Sn3TeSe5 (R3, No. 146) ((0001) in-plane biaxial strain of -1.5%) was studied in DFT-HSE06, where its calculated E_gap equals 0.9 eV.
Within MN12-SX, Hf3SSe2Te3 (P3m1, No. 156) is found to have a calculated E_gap of 0.0 eV.